First-principles data

compound & system & functional & remark & result \\
\hline
single Ag-for-Rh substitution 3.3 Å deep in Si-terminated RhSi(011) (MnP prototype) & axes b < a < c & rev-vdW-DF2 & this method missed its lab check on pure metals & substitution energy (Ag taken from solid Ag, Rh returned to solid Rh) 2.01 eV \\
substitutional Al on the Si site 2.8 Å below the Si/Ti-terminated C54-TiSi$_2$(131) surface & axes a < b < c & RPBE on rescaled rev-vdW-DF2 geometries & the same calculation in rev-vdW-DF2 missed its lab check on pure metals & substitution energy (Al taken from solid Al, Si returned to solid Si) 0.38 eV; segregation energy (from the like site 4.6 Å deep, negative if this site is favored) -0.01 eV \\
F substituting for one Rh atom at a depth of 3.7 Å in Rh(100) & - & BEEF-vdW on rescaled rev-vdW-DF2 geometries & the same calculation in rev-vdW-DF2 missed its lab check on pure metals & substitution energy (F taken from gaseous HF minus ½ H2, Rh returned to solid Rh) 3.49 eV \\
Sn substituting for one Ir atom at a depth of 2.2 Å in Ir(111) & - & rev-vdW-DF2 & this method missed its lab check on pure metals & substitution energy (Sn taken from solid α-Sn, Ir returned to solid Ir) 0.50 eV; segregation energy (from the like site 4.4 Å deep, negative if this site is favored) -0.27 eV \\
Ti in place of one Pt atom 1.0 Å below the Si-terminated PtSi(011) surface & axes b < a < c & BEEF-vdW on rescaled rev-vdW-DF2 geometries & the same calculation in rev-vdW-DF2 missed its lab check on pure metals & substitution energy (Ti taken from solid Ti, Pt returned to solid Pt) 0.60 eV; segregation energy (from the like site 4.0 Å deep, negative if this site is favored) 0.34 eV \\
substitutional In on the Ta site in amorphous Ta$_{50}$Si$_{20}$N$_{30}$ & mean over sites & RPBE on r2SCAN geometries & not checked against measurements; a learned potential made the glass & substitution energy (against bulk In and bulk Ta) 2.36 eV \\
nitrogen replacing one aluminum atom in the outermost layer of the (110) surface of NiAl terminated by aluminum and nickel & N relaxes off the site & RPBE on rescaled rev-vdW-DF2 geometries & the same calculation in rev-vdW-DF2 missed its lab check on pure metals & substitution energy (N taken from gaseous NH3 minus 3/2 H2, Al returned to solid Al) 3.02 eV; segregation energy (from the like site 4.2 Å deep, negative if this site is favored) -1.55 eV \\
one Sc atom filling a single Si vacancy in the uppermost plane of the Ni/Si-terminated NiSi (111) facet & axes b < a < c & BEEF-vdW on rescaled rev-vdW-DF2 geometries & the same calculation in rev-vdW-DF2 missed its lab check on pure metals & substitution energy (Sc taken from solid Sc, Si returned to solid Si) -0.98 eV; segregation energy (from the like site 4.9 Å deep, negative if this site is favored) -0.96 eV \\
N in place of one Ti atom 1.3 Å below the Al-terminated Al3Ti(110) surface & N relaxes off the site & RPBE on rescaled rev-vdW-DF2 geometries & the same calculation in rev-vdW-DF2 missed its lab check on pure metals; metastable, as a structure with a displaced host atom lies lower & substitution energy (N taken from gaseous NH3 minus 3/2 H2, Ti returned to solid Ti) 2.73 eV; segregation energy (from the like site 4.0 Å deep, negative if this site is favored) 0.12 eV \\
S substituting for one Nb atom at a depth of 4.6 Å in Nb(110) & - & rev-vdW-DF2 & this method missed its lab check on pure metals & substitution energy (S taken from gaseous H2S minus H2, Nb returned to solid Nb) -0.67 eV \\
Mg filling a single Ni vacancy 0.7 Å beneath the δ-Ni$_2$Si(100) surface with Ni termination & axes b < a < c, Mg relaxes off the site & RPBE on rescaled rev-vdW-DF2 geometries & the same calculation in rev-vdW-DF2 missed its lab check on pure metals; the clean slab may be magnetic & substitution energy (Mg taken from solid Mg, Ni returned to ferromagnetic solid Ni) 0.33 eV \\
W_Cu in the outermost atomic layer of Cu(100) & - & rev-vdW-DF2 & this method missed its lab check on pure metals & substitution energy (W taken from solid W, Cu returned to solid Cu) 3.24 eV; segregation energy (from the like site 5.4 Å deep, negative if this site is favored) 1.22 eV \\
Si-terminated tetragonal MoSi$_2$(112) surface with one Si atom at 0.5 Å depth replaced by Zr & Zr relaxes off the site & rev-vdW-DF2 & this method missed its lab check on pure metals & substitution energy (Zr taken from solid Zr, Si returned to solid Si) -0.17 eV; segregation energy (from the like site 4.4 Å deep, negative if this site is favored) -1.39 eV \\
Au on Ta's site in amorphous Ta50N32O18 & mean over sites & RPBE on r2SCAN geometries & not checked against measurements; a learned potential made the glass & substitution energy (against bulk Au and bulk Ta) 1.83 eV \\
Al in place of one Ir atom 0.3 Å below the Al/Ir-terminated IrAl(110) surface & - & RPBE on rescaled rev-vdW-DF2 geometries & the same calculation in rev-vdW-DF2 missed its lab check on pure metals & substitution energy (Al taken from solid Al, Ir returned to solid Ir) 0.30 eV; segregation energy (from the like site 4.4 Å deep, negative if this site is favored) -1.50 eV \\
substitutional W on the Ta site in amorphous Ru$_{37}$Ta$_{37}$N$_{26}$ & mean over sites & r²SCAN & not checked against measurements; a learned potential made the glass; only 2 sites gave a value & substitution energy (against bulk W and bulk Ta) 1.43 eV \\